When Ba2CdSeO6 (space group Fm-3m, no. 225) is calculated with r2SCAN meta-GGA, the E_form is -1.91 eV per atom.